Simulation summary

## La₂YAs₂ in P4/mbm
r2SCAN+rVV10 results
magnetisation: 0.053 T
spin polarisation at Fermi level: 40 %

## MgH₂Cl₂ in C2/m
r2SCAN+rVV10 results
mean Bader basin volume (Mg): 5.4 Å³
mean Bader basin volume (H): 10.2 Å³
mean Bader basin volume (Cl): 31.4 Å³